Calculated properties

r2SCAN run on Pca2₁ ZrO₂ with 3.12% Al on cation sites and 1.56% F on anion sites, no applied stress, Zr₃₁AlO₆₃F quasirandom supercell (one configuration), homogeneous reversal via polar-spacer layer interchange (remark: not checked against measurements; another path to the same state is lower) finished: switching barrier = 67.2 meV per formula unit
HSE06 (relaxed in HSE06) run on interstitial O in amorphous Ga-Zn oxide (Ga:Zn = 5:1), at a site where it rests at charge 0 as a peroxide ion, with O bonded to Ga at 1.89 Å, and O bonded to Ga at 1.93 Å, Ga at 1.96 Å (remark: a learned potential made the glass; not checked against measurements, and a related check on crystals missed; the RPA puts such levels lower in energy; one site in one model) finished: transition level below conduction band (0/-2) = 1.32 eV
r2SCAN run on Mo(110) (bcc, clean flat surface), 112 Å² surface supercell finished: relaxation of the top interlayer spacing (negative if it contracts) = -4.8 %
transition-state theory on ωB97M-V//r2SCAN+rVV10 run on a-HfO₂ with a surface OH coverage of 6.7 per nm², dimethylbis(methylcyclopentadienyl)hafnium adsorbed on a full inhibitor layer of acetic acid (bound by AcOH + OH* → C2H3O2* + H2O; 6.7 per nm²), less one molecule per cell,, 1.19 nm² slab cell, gas phase at 10 Pa (remark: not checked against measurements; one patch of a glass that a learned potential made; with estimated vibrations) finished: log10 of the equilibrium fractional coverage by the intact molecule, ignoring reactions (250 °C) = -6.2
r2SCAN run on substitutional fluorine impurity (F_O) in an amorphous oxide of In and Zn in the atomic ratio 1:5, substituting for O that had Zn neighbors at 2.02, 2.04 and 2.05 Å and one In at 2.30 Å, Fermi energy at the conduction band edge, with respect to ½F₂ and ½O₂ (remark: a learned potential made the glass; not checked against measurements; one site in one model) finished: formation energy (charge +1) = -1.21 eV
r2SCAN run on InGaZnO4 (P2/m), Hf on In's site next to Mg on Zn's site, Ga and Zn ordered in rows, charge +1, on the In site with 6 O at 2.17 to 2.23 Å finished: Bader charge of O (one atom 1.2 Å from the defect's centre) = -1.36 e, Bader charge of O (one atom 1.4 Å from the defect's centre) = -1.38 e, Bader charge of O (mean over 2 atoms 2.7 Å from the defect's centre) = -1.31 e, Bader charge of Zn (one atom 2.9 Å from the defect's centre) = 1.34 e, Bader charge of Ga (one atom 2.9 Å from the defect's centre) = 1.93 e, Bader charge of O (mean over 2 atoms 3.0 Å from the defect's centre, the lower in value of 2 sorts there) = -1.37 e
ωB97M-V/SMD//B3LYP-D4 with 12 explicit outer waters and a learned potential's vibrations run on the aqueous conversion of [YF(H2O)7]²⁺ (square antiprismatic, singlet) to [YF(H2O)8]²⁺ (tricapped trigonal prismatic, singlet), balanced by liquid water (remark: not checked against measurements; unsure by about 10 kJ/mol) finished: standard Gibbs energy change at 25 °C = 24.0 kJ/mol
r2SCAN+rVV10//rev-vdW-DF2 run on CH₃Cl* on Co/Si-terminated CoSi₂(110) (remark: the same calculation in rev-vdW-DF2 missed its lab check on binding energies) finished: harmonic free energy of adsorption at 10 Pa (200 °C) = 0.48 eV, harmonic free energy of adsorption at 10 Pa (300 °C) = 0.69 eV, harmonic free energy of adsorption at 10 Pa (400 °C) = 0.91 eV
PBEsol run on Hf-doped rutile TiO₂ (6 Hf replacing Ti in 8 formula units), single-domain Cm phase at 0 K, one quasirandom cell, lattice parameters fixed at their stress-free values, ideal rutile frame with a ≤ b (remark: the same calculation in r2SCAN+rVV10 missed its lab check; the cell is polar, so this may be a frozen ferroelectric's response; undoped rutile TiO2 comes out much too soft) finished: lowest principal static permittivity = 30.7, middle principal static permittivity = 39.4, highest principal static permittivity = 44.1
r2SCAN+rVV10 run on wurtzite AlN with In on 16.7% of the cation sites, (0001) film at 0% biaxial strain, one quasi-random Al40In8N48 cell finished: volume per cation site = 22.22 Å³, c/a ratio = 1.608, mean internal parameter u = 0.3806, mean in-plane stress (positive if tensile) = -0.1 GPa
transition-state theory on ωB97M-V//r2SCAN+rVV10 run on amorphous Al2O3 with 7.2 OH per nm², reaction Mo(CO)6 → Mo(CO)5* + CO at a full inhibitor layer of bis(dimethylamino)dimethylsilane (bound by SiMe2(NMe2)2 + H* → SiC4H12N* + C2H7N; 1.8 per nm²), 1.11 nm² cell, gas at 10 Pa (remark: not checked against measurements; one patch of a glass that a learned potential made; the slab has a lower form; with estimated vibrations) finished: Arrhenius activation energy of the reaction from the adsorbed state (250 °C) = 1.46 eV, log10 of the rate constant of the reaction from the adsorbed state in s⁻¹ (250 °C) = -2.5, log10 of the reverse rate constant in s⁻¹ (250 °C) = 5.6, log10 of the reaction probability per collision (250 °C) = -14.4
HSE06 ΔSCF on r2SCAN+rVV10 geometries run on α-cristobalite SiO2(101) with 2.4 OSiMe3 and 2.4 OH per nm², O atom (in a molecule with no bond to the surface; bonded to H and C; accepting an H bond from O, donating an H bond to O) of intact adsorbed iPrOH, coverage 0.61 per nm² (remark: its lab check passed, but had no case like this; one of several forms of this termination) finished: core-level O 1s binding energy (from the vacuum level of the adsorbate-free surface, calibrated to one measured line) = 537.45 eV, core-level O 1s binding-energy shift (relative to the substrate's own line) = 0.22 eV
PW6B95-D3(BJ)//ωB97X-D3(BJ) run on gas-phase reaction Si(CH3)2(N(CH3)2)2 + SiH(OSiH3)3 → Si(CH3)2(N(CH3)2)(Si(OSiH3)3) + HN(CH3)2, second reactant: a molecular model of a hydride; surface modeled: silica (remark: not checked against measurements) finished: activation enthalpy at 298 K (from separated reactants, singlet path) = 180.8 kJ/mol
LAK on r2SCAN geometries run on a-InGaZnO (In:Ga:Zn = 1:2:1), Zn atom (neighbours O at 1.84, 1.88 and 1.90 Å; nearest metal Zn at 3.02 Å; 2.11 Å from the defect) at an O vacancy (charge +2; the missing O was bonded to 2 Ga and 1 Zn; nearest metals Zn at 2.1 Å, Ga at 2.7 Å, Ga at 2.9 Å, Ga at 3.3 Å and Ga at 3.3 Å) (remark: such values missed their lab check; a learned potential made the glass; includes a lasting rearrangement of the glass) finished: quadrupole coupling C_Q of ⁶⁷Zn = 56.9 MHz, field-gradient asymmetry η = 0.24
r2SCAN + harmonic transition-state theory run on Si(001)/Si₄O₅N₂ system, Si dangling bond (backed by three Si, a centre of the Pb family) near the interface, 0.9 Å into the Si from interface 1, total charge 0, reaction: Si-H + HF → Si-F + H2 (remark: one path at one site in one model; only H's modes are counted; no tunnelling; not checked against measurements) finished: kinetic isotope effect on the reverse rate, hydrogen over deuterium (at 125 °C) = 1.8, kinetic isotope effect on the reverse rate, hydrogen over deuterium (at 400 °C) = 1.6
r2SCAN+rVV10 run on coincidence interface of Rh(111) with bcc Ta(110), commensurate 6:5 supercell, rotated 19.5°, with Ta strained -0.4%/-2.4% (remark: not checked against measurements; an idealized interface) finished: work of cleaving inside the Rh, leaving its interfacial layer attached = 4.25 J/m²
TASK on r2SCAN geometries run on 4H-SiC (P63mc) with a substitutional P concentration of 3.0×10²¹/cm³ (6.25% of C lattice sites), ordered array of neutral impurities on hexagonal (h) sites, 4 nearest-neighbor Si, pure host's r2SCAN lattice, local symmetry 3m, spin-orbit coupling neglected (remark: not checked against measurements; another form is close in energy, and other methods may prefer it; its carriers are neither clearly free nor bound) finished: shift of the valence band edge on doping (aligned at the host's cores) = 0.347 eV, spectral weight kept by the valence band edge = 64 %, share of the valence band edge on P = 27 %
PBEsol run on cubic La₃Te₄ (I4̄3d, No. 220), r2SCAN lattice parameters and atomic positions (remark: without dispersion, so weakly bound layers or chains may lie too far apart) finished: mean Fermi velocity = 2.27 ×10⁵ m/s
transition-state theory on ωB97M-V//PBE0-D3(BJ) with Lindemann falloff run on gas-phase reaction Pt(CH3)2(cod) → Pt(cyclo[CH2CH2CHCHCH2CHCHCH])(CH3) + CH4, cod: 1,5-cyclooctadiene (remark: this method missed its lab check on main-group rates; a bond opens before this saddle, over an unknown barrier) finished: log10 of an upper bound on the rate constant in s⁻¹ (300 °C, in 100 Pa of N2) = -6.8
HSE06 on r2SCAN+rVV10 geometries run on 180° DW on (314̄0) in wurtzite-type InN, IDB* model, kink interval 3½ cells, step mechanism: kink motion, biaxial strain (in the plane perpendicular to the polarization axis): +2% (remark: not checked against measurements; small changes of the gap are unreliable) finished: calculated band gap (of a single domain, on the supercell's k-mesh) = 0.62 eV, calculated band gap (with the walls, on the supercell's k-mesh) = 0.64 eV, valence band edge relative to a single domain's = 0.00 eV, conduction band edge relative to a single domain's = 0.02 eV
r2SCAN + Boltzmann transport with electron-phonon scattering run on Hg3Tl (Pm-3m) (remark: this method missed its lab check on Hall coefficients for a constant mean free path; the phonons aren't converged) finished: ordinary weak-field Hall coefficient at 295 K (negative if electron-like) = -4.84 ×10⁻¹⁰ m³/C, phonon-limited Hall mobility at 295 K = 15 cm²/(V s)
HSE06-D3(BJ)//r2SCAN+rVV10 with a CCSD(T) cluster correction run on H/Si(110) surface, H-covered everywhere but the reaction site, reaction SiH4(g) → SiH3* + H* (dissociative adsorption; SiH3 goes to the Ge atom and H to the Si atom) at two bonded surface atoms (bare Si and bare Ge), lateral cell area of 1.25 nm² (remark: r2SCAN+rVV10 missed its lab check on barriers) finished: activation barrier (from the adsorbed state) = 0.57 eV, transition-state energy (relative to the separated reactants) = 0.23 eV, reverse barrier = 2.35 eV, overall barrier (largest rise from any state to a later one) = 0.57 eV
ωB97M-V//ωB97X-D3(BJ) run on gas-phase dissociative electron attachment e⁻ + SnMe3(tBu) → SnMe2(tBu) + CH3⁻ (remark: not checked against measurements) finished: thermochemical threshold energy at 0 K = 2.93 eV
r2SCAN+rVV10//rev-vdW-DF2 run on reaction Al(dmap)* → Al* + dmap* on Al/Ni-terminated NiAl(110), dmap: 1-dimethylamino-2-propoxide (remark: this method puts whole depositions too far uphill) finished: reaction energy (each species adsorbed separately) = 1.42 eV